DFT results

When a single Cu adatom on Cu(110) under 1.5% of biaxial compression is calculated with transition-state theory on RPBE with r2SCAN+rVV10's prefactor (remark: not checked against measurements; the prefactor is assumed, and may be tenfold off), the surface exchange rate per path for the adatom at 25 °C is 5.5e+07 s⁻¹, the surface exchange rate per path for the adatom at 100 °C is 4.8e+08 s⁻¹, the surface exchange rate per path for the adatom at 250 °C is 5.6e+09 s⁻¹ and the surface exchange rate per path for the adatom at 400 °C is 2.2e+10 s⁻¹.